First-principles data

Formula & Symmetry & Case & Functional & Remark & Result \\
\hline
a-In–Ga–Zn–O with cation ratio In:Ga:Zn = 2:1:1 & - & H atom (of a hydroxyl; nearest O at 0.967 and 2.44 Å; its O has Zn at 2.01 Å (which has 4 O), In at 2.22 Å (6 O), In at 2.37 Å (7 O)) at interstitial H (charge +1; as a hydroxyl; nearest metals Zn at 2.3 Å, In at 2.6 Å, In at 2.7 Å, In at 2.9 Å and In at 2.9 Å) & r2SCAN & such values missed their lab check, which had only other elements; a learned potential made the glass & ²H QCC (C_Q) 0.299 MHz; electric field gradient asymmetry parameter 0.03 \\
monoclinic (P21/c) ZrO2 with In on 6.25% of the cation sites and compensating vacancies on 1.56% of the O sites & - & clamped to the polar phase's (111) plane at +2% biaxial strain, in its own lowest orientation, one quasi-random Zr30In2O63 cell & r2SCAN+rVV10 & - & effective coordination number of indium 6.0; average bond distance of In to its bonded neighbors 2.172 Å; effective coordination number of zirconium 6.6; average bond distance of Zr to its bonded neighbors 2.138 Å; effective coordination number of oxygen 3.4; average bond distance of O to its bonded neighbors 2.136 Å \\
dissociative ionization of gaseous W(CF3)Cl5 to WCl5⁺ + CF3 + 2e⁻ by electron impact & - & - & PBE0-D3(BJ)//ωB97X-D3(BJ) & not checked against measurements & 0 K thermochemical threshold energy 9.34 eV \\
a-In–Ga–Zn–O with cation ratio In:Ga:Zn = 1:1:4 & - & O atom (bonded to 4 Zn; to 3 Zn without the defect; 2.50 Å from the defect) at interstitial H (charge -1; as H on metal; nearest metals Zn at 1.7 Å, In at 1.9 Å, Zn at 2.5 Å, In at 2.9 Å and Zn at 3.2 Å) & HSE06 on r2SCAN geometries & such values missed their lab check; a learned potential made the glass; usually not the lowest form at this charge & ¹⁷O NMR quadrupolar coupling parameter C_Q 4.04 MHz \\
gas-phase ion-pair formation e⁻ + ZnMe(OEt) → ZnMe⁻ + OEt⁺ (rearranged) + e⁻ & - & - & B2GP-PLYP-D3(BJ)//ωB97X-D3(BJ) & not checked against measurements & 0 K thermochemical threshold energy 9.26 eV \\
amorphous-phase HfO2, θ(F) = 6.7 nm⁻² & - & ligand transfer F* + In(CH3)3 → CH3* + InF(CH3)2, which hands CH3 to a top Hf atom (originally bonded to 5 F and 1 O), cell area 1.19 nm² & r2SCAN+rVV10 & not checked against measurements; one patch of a glass that a learned potential made; the surface is metastable, as it has a lower form & adsorption energy before reaction (negative if bound) -1.19 eV; energy of the adsorbed product state with respect to the separated reactants -0.51 eV; overall reaction energy for the lowest-energy surface structure found, separated reactants to separated products 0.97 eV \\
electron-impact dissociative attachment of WH2F gas forming WH2 and F⁻ & - & - & CCSD(T)//ωB97X-D3(BJ) & not checked against measurements & 0 K thermochemical threshold energy 2.44 eV \\
monoclinic ZrO2 & P2_1/c & F at an interstitial site, total magnetic moment 1 μB for q = 0 and 0 μB for q = -1, metastable configuration at q = -1 & r2SCAN & - & configuration coordinate displacement ΔQ for the 0/-1 transition 3.24 amu^½ Å; largest atom displacement on changing charge state, 0/-1 0.34 Å \\
gas-phase complex formed between HfI4 and Si(NH2)(OSiH3)3 before they react to yield Hf(NHSi(OSiH3)3)I3 and HI & - & singlet; second reactant: a molecular model of an amino group on oxide; surface modeled: silicon oxynitride & ωB97X-D3(BJ) & - & Hf–I separation for the bond that undergoes scission in the reaction 2.76 Å; Mayer bond order of the reaction's scissile Hf–I bond 1.05; H–N separation for the bond that undergoes scission in the reaction 1.01 Å; Mayer bond order of the reaction's scissile H–N bond 0.89; separation of the hafnium and nitrogen atoms between which the reaction forms a bond 2.38 Å; Mayer bond order of the new Hf–N bond made by the reaction 0.48 \\
CH adlayer on the Ni/Si-terminated NiSi(010) surface (b < a < c) & - & A = 1.16 nm² & rev-vdW-DF2 & the surface itself rearranges; lies above a mixture of thinner and denser layers in rev-vdW-DF2 & work function of the adsorbate-covered surface at 11.3 per nm² 4.00 eV; Bader net charge per adsorbed species (mean) at 11.3/nm² -1.37 e \\
wurtzite GaN with In on 25% of the cation sites & - & stress-free, one quasi-random Ga36In12N48 cell, uniform polarization reversal through the layered hexagonal structure & r2SCAN+rVV10 & - & mean anion–cation relative displacement 1.297 Å; Z* of an anion averaged over its travel -2.97 e \\
a-InGaZnO4 at a low density of 5.24 g/cm³ & - & O atom (of a hydroxyl; neighbours Zn at 1.95 Å (which has 4 O), Zn at 2.07 Å (4 O), In at 2.35 Å (6 O); H at 0.969 Å; 0.97 Å from the defect) at interstitial H (charge +1; as a hydroxyl; nearest metals Zn at 2.4 Å, Zn at 2.5 Å, In at 2.7 Å, Ga at 3.5 Å and In at 3.6 Å), convolved with a 1 eV broadening function, energies calibrated on the observed peak of ZnO & r2SCAN with a full core hole & not checked against measurements; a learned potential made the glass & O K-edge peak absorption cross section (single peak) 1.42 Mb \\
diamond cubic Si & Fd-3m & Au on Si's site next to B on Si's site, charge +1, spin 1/2, about C3v symmetry, nucleus: Si with 3 Si at 2.35 to 2.37 Å and 1 Au at 2.51 Å, 4.09 Å from the atom with the most spin, mean of 3 alike & HSE06 & sensitive to the k-mesh; rough, as it's sensitive to the k-mesh; the isotropic part lacks core polarization & isotropic part of the ²⁹Si hyperfine tensor -13.8 MHz; anisotropic part b of the silicon-29 hyperfine interaction (where A∥ = a + 2b) -4.50 MHz \\
isolated slab with 6 metal-atom layers built from bulk P21/c HfO2 in the (-111) orientation & - & bare, defects per 44 Å²: 1 Mg on Hf and 1 V_O, dopant position: cation layer 2 (surface = 1) & LDA on r2SCAN+rVV10 geometries & not checked against measurements & solution energy (taking up rock-salt MgO and giving off monoclinic HfO2) 1.881 eV per Mg; change in vacuum-level discontinuity on dopant incorporation (surface near the dopants minus remote surface) 0.16 eV \\
reaction TiCpCl3* → Ti(cyclo[CCHCHCHCH])Cl3* + H* on Al-terminated γ-TiAl(110) & - & - & optB88-vdW//rev-vdW-DF2 & this method puts whole depositions too far uphill & reaction energy for separately adsorbed reactants and products -0.73 eV \\
α-cristobalite SiO2(101) with a surface fluorine density of 4.9 nm⁻² & - & etch step (*O)2SiF2 + H2O(g) → (*O)SiF2(OH) + *OH (H2O breaking the Si-O back bond; once the site has reacted with 1 HF), in-plane cell area of 1.63 nm² & HSE06-D3(BJ)//r2SCAN+rVV10 & r2SCAN+rVV10 missed its lab check on barriers; a lower path may exist & E(TS) − E(adsorbed reactants) 1.18 eV; TS energy relative to isolated reactants 0.95 eV; Ea (reverse) 0.92 eV; overall energy barrier (largest rise from any state to a later one) 1.18 eV \\
a-In–Ga–Zn–O with cation ratio In:Ga:Zn = 1:1:2 & - & O atom (bonded to 1 Ga and 3 Zn; 3.73 Å from the defect) at an O vacancy (charge +2; the missing O was bonded to 2 In and 2 Zn; nearest metals In at 2.0 Å, Zn at 2.4 Å, In at 2.5 Å, Zn at 3.2 Å and Zn at 3.3 Å) & r2SCAN & not checked against measurements; a learned potential made the glass; includes a lasting rearrangement of the glass; without the cell's charged background, about 0.2 eV higher per unit of positive charge; with the core hole its sign may differ & ΔEB(O 1s, initial state) with respect to the pristine-film O average 0.15 eV; initial-state chemical shift of the O 1s XPS binding energy from the same atom's defect-free value 0.32 eV \\
Cd2PtBa & Cmcm & structure optimized with r2SCAN, axes chosen so that b > c > a & LAK & - & mean Fermi velocity vF 6.14 ×10⁵ m/s \\
2H-WS2 & - & Ni at the W position & HSE06 & a charge may not be stable; a lower state may be missing; this method missed its lab check & lowest stable charge state -2 e \\
the gas-phase dissociative electron attachment e⁻ + MgCl(NMe2) → Mg(NMe2) + Cl⁻ & - & - & PBE0-D3(BJ)//ωB97X-D3(BJ) & not checked against measurements & 0 K thermochemical threshold energy 1.16 eV \\
P21/c Hf0.5Zr0.5O2 with 6.25% of the cations replaced by Sc, charge-balanced by O vacancies at 1.56% site concentration & - & fully relaxed, single Hf15Zr15Sc2O63 SQS & r2SCAN+rVV10 & - & ⟨ε^S⟩, static relative permittivity 18.2; smallest principal static relative permittivity, strain-clamped 15.3; middle eigenvalue of the static dielectric tensor at fixed strain 19.0; maximum principal value of the clamped static dielectric tensor (constant strain) 20.3 \\
a-TiO2 slab with 4.1 surface OH per nm² & - & full inhibitor layer of aniline (bound by aniline + OH* → C6H6N* + H2O), 1.46 nm² supercell, coverage of 2.7 molecules/nm² & r2SCAN+rVV10 & one patch of a glass that a learned potential made; the full layer is unfavourable at 200 °C and 100 Pa & highest occupied level of the slab relative to vacuum -5.13 eV; slab CBM vs. vacuum -3.99 eV \\
gas-phase reaction GeF3 → GeF2 + F & - & - & ωB97M-V//PBE0-D3(BJ) & - & DH_298 (bond dissociation enthalpy) 272.7 kJ/mol; free energy change ΔG for the reaction at 298 K, 1 bar 234 kJ/mol; free energy change ΔG for the reaction at 500 K, 1 bar 208 kJ/mol; free energy change ΔG for the reaction at 700 K, 1 bar 181 kJ/mol \\
bare (0001) surface of α-Al2O3 & - & O atom (bonded to C, and to Al of the surface) of intact adsorbed acetic acid, adsorbate coverage of 0.73 per nm² & HSE06 ΔSCF on r2SCAN+rVV10 geometries & at best metastable, as a reacted form is lower; less sure, as electrons probably drifted into a level that the hole pulls down & O 1s core ionization energy (relative to the vacuum level of the surface with no adsorbate, calibrated using one experimental peak) 539.33 eV; binding energy offset of the oxygen 1s photoemission peak from the substrate's own peak 4.10 eV \\